First-principles data

crystal	symmetry	measured	functional	heat of formation [eV/atom]
Ag5Ge	R32, no. 155	-	r2SCAN meta-GGA	0.09
HoAu3	Pmmn	-	r2SCAN meta-GGA	-0.78
MoVRbO6	Cc, no. 9	-	r2SCAN meta-GGA	-2.34
CuLuPbS3	Cmcm, no. 63	-	r²SCAN+rVV10	-1.29
Y2SiBr2	P-3m1, no. 164	-	r²SCAN+rVV10	-1.60
Nb2ThCaO8	C2, no. 5	-	r2SCAN meta-GGA	-3.39
NaInTe2	R-3m	-	r²SCAN+rVV10	-0.70
PbAg2Br4	I4/mmm, no. 139	-	r2SCAN meta-GGA	-0.67
Ga3AsO6	P-3, no. 147	-	r²SCAN+D4	-1.90
antimony(III) fluoride	C2, no. 5	SbF3 (Ama2): formation enthalpy = -909 kJ/mol (298 K)	HSE06+D3	-2.32
Na2Ra	P63/mmc	-	r2SCAN meta-GGA	-0.02
CuAlO2	Fd-3m	-	r2SCAN meta-GGA	-1.89
TaCu2KS4	P2, no. 3	-	r²SCAN+rVV10	-0.97
thallous iodide	Fm-3m, no. 225	TlI (Cmcm): formation enthalpy = -123.8 kJ/mol (298 K)	r²SCAN+rVV10	-0.70
InFeSe2	C2/m, no. 12	-	r²SCAN+rVV10	-0.38
B3C2N2F3	Amm2, no. 38	-	r²SCAN+rVV10	-1.57